First-principles data

Q: What does r2SCANh give for Zn32O15Se16S in I-4, No. 82?
A: The formation energy is -1.2 eV/atom.

Q: What does RPBE give for a (001)-oriented surface of HfCo2Si2 in I4/mmm, No. 139?
A: The adsorption energy of OH by RPBE is -1.45 eV, the adsorption energy of Cl by RPBE is -2.00 eV and the adsorption energy of Cl less that of OH by RPBE is -0.549 eV.

Q: What does r²SCAN give for a (110)-oriented surface of stannite-type CuZn2GaSe4?
A: The surface energy is 0.4 J/m2.

Q: What does r²SCAN give for YPdGa5 in P4/mmm, No. 123?
A: The formation energy is -0.5 eV/atom.

Q: What does r²SCAN give for Al4SiC4 in P6_3mc, No. 186?
A: The energy above competing phases is 149 meV/atom and the cohesive energy is 5.59 eV/atom.

Q: What does r²SCAN give for Ca4Bi2O9 in P-3c1, No. 165?
A: The depth of the self-trapped hole's level is 1.83 eV and the hole self-trapping energy is 0.582 eV.

Task: estimate the r2SCAN+U result for a neutral O vacancy in BiNi2BP2O10 in P21/m (O-rich).
Answer: formation energy 4.8 eV

Q: What does r²SCAN give for V2Rh5Si in Pbam, No. 55?
A: The root-mean-square Fermi velocity is 1.48 10⁵ m/s, the plasma frequency along a is 1.56 eV, the plasma frequency along b is 1.90 eV and the plasma frequency along c is 1.85 eV.

Task: estimate the r²SCAN result for TiTaN in Pmn21.
Answer: net magnetic moment 0.0 μB/atom

Q: What does r²SCAN give for a (100)-oriented surface of Cd3BeTe4 in P-43m, No. 215?
A: The surface energy is 0.4 J/m2.

Task: estimate the r²SCAN result for scheelite-type lanthanum orthoarsenate.
Answer: density 5.77 g/cm³, energy above competing phases 8 meV/atom and cohesive energy 5.60 eV/atom

Task: estimate the r2SCAN+U result for Mn3O2(BO3) in Pbam, No. 55.
Answer: shear modulus 53 GPa and Young's modulus 143 GPa

Q: What does the study of a defect (r2SCAN, against HSE06's band edges) give for a thallium substitutional on bismuth (Tl_Bi) in Ba2Bi2O5 in P2_1/c, No. 14?
A: The defect's formation energy in mid-gap, under the growth that favours it is 0.60 eV.

Q: What does r²SCAN give for MgZr5N6 in C2/m?
A: The density is 6.62 g/cm³, the energy above competing phases is 17 meV/atom, the cohesive energy is 6.75 eV/atom and the states at Fermi level is 0.26 per eV per atom.

Task: estimate the r²SCAN result for a neutral O vacancy in Ba3Ta2O7 in I4/mmm (O-rich).
Answer: formation energy 6.5 eV

Task: estimate the r2SCAN, of the electrons alone, at long wavelengths result for pyrite-type MgSe2 in Pa-3.
Answer: refractive index 2.547 and birefringence 0.000